According to PET-MAD-S 1.6 (machine-learned potential), Pt10GaPb (Pmmm) has an enthalpy of formation of -0.18 eV/atom.
According to PET-OMat-S (machine-learned potential), ZrRu7 (Fm-3m) has an enthalpy of formation of 0.00 eV/atom.
According to LAK, Ti5CrSn2O (Cm) (remark: doubtful: it includes the strain energy of another functional's geometry) has an enthalpy of formation of -0.65 eV/atom.
According to DFT (r2SCAN), Cs2MgCdAg2S4 (C222) has an enthalpy of formation of -1.04 eV/atom.
According to PET-MAD-S 1.6 (machine-learned potential), TaIrSi (Pnma) has an enthalpy of formation of -0.88 eV/atom.
At the hybrid DFT (HSE06) level, Ga₂B₂N₃As (R3m) (remark: doubtful: it includes the strain energy of another functional's geometry) shows an enthalpy of formation of -0.31 eV/atom.
According to vdW-DF-C09, Ta₂Co₃Al (P4/mmm) (remark: doubtful: it includes the strain energy of another functional's geometry) has an enthalpy of formation of -0.33 eV/atom.
According to DFT (r2SCAN), Bi₆O₈Se (R-3) has an enthalpy of formation of -1.20 eV/atom.
At the r2SCAN+rVV10 level, CaNiGe₂ (Cmcm) shows an enthalpy of formation of -0.59 eV/atom.
At the MACE-MPA-0 (machine-learned potential) level, CrRh (Pm-3m) shows an enthalpy of formation of 0.09 eV/atom.
At the vdW-DF2 level, Ga₄BP₅ (R3m) shows an enthalpy of formation of -0.26 eV/atom.
At the HSE06+D3(BJ) level, OF₂ (Pnma) (remark: doubtful: it includes the strain energy of another functional's geometry) shows an enthalpy of formation of 0.06 eV/atom.
According to PET-MAD-S 1.6 (machine-learned potential), Al₃Y₃AgCuIn (P-6) has an enthalpy of formation of -0.52 eV/atom.
According to DFT (PBEsol), CsHSe (P2₁/m) has an enthalpy of formation of -0.71 eV/atom. In experiments on CsHSe (Pm-3m), the formation enthalpy is -36.7 kcal/mol (298 K).
According to SCAN, HgSnSeTe (P3m1) (remark: doubtful: it includes the strain energy of another functional's geometry) has an enthalpy of formation of -0.13 eV/atom.
According to rev-vdW-DF2, Mg₂NCl (P-6m2) has an enthalpy of formation of -0.58 eV/atom.
At the vdW-DF2 level, Sr₃Sc₂ZrO₉ (P-3m1) (remark: doubtful: it includes the strain energy of another functional's geometry) shows an enthalpy of formation of -3.35 eV/atom.
At the PET-OMAD-S (machine-learned potential) level, Y₂H₂BrI₃ (P-6m2) (P3m1 chemical order, 15% hetero-pairs) (remark: doubtful: it includes the strain energy of another functional's geometry) shows an enthalpy of formation of -1.46 eV/atom.
At the DFT (PBEsol) level, CaFeSi₂O₆ hedenbergite (FM spin arrangement) shows an enthalpy of formation of -2.59 eV/atom. Measurements on CaFeSi2O6 (hedenbergite, C2/c) find a formation enthalpy of -2843.4 kJ/mol (298.15 K).
According to optB88-vdW, ZrV₂SiC₄ (P3m1) (remark: doubtful: it includes the strain energy of another functional's geometry) has an enthalpy of formation of -0.09 eV/atom.
According to hybrid DFT (HSE06), CdIn₄P₄S (R3m) has an enthalpy of formation of -0.40 eV/atom.
At the DFT (r2SCAN) level, Ca₅Ga₄Sn (P4/mmm) shows an enthalpy of formation of -0.51 eV/atom.
At the OFR2 level, TiReSTe₃ (P3m1) (remark: doubtful: it includes the strain energy of another functional's geometry) shows an enthalpy of formation of -0.35 eV/atom.
According to DFT (r2SCAN), Ta2NbAl5 (I4/mmm) has an enthalpy of formation of -0.35 eV/atom.